{"formula": "ZrN(100) (Fm-3m)/GeSe(100) (Pnma)", "xc": "r²SCAN+rVV10", "shortest distance across the interface [Å]": 2.90, "interfacial dipole [eV]": -1.63}
{"formula": "MoC(11-20) (P-6m2)/La4Ti3O12(0001) (R-3)", "xc": "r²SCAN+rVV10", "shortest distance across the interface [Å]": 2.11, "interfacial dipole [eV]": 2.13}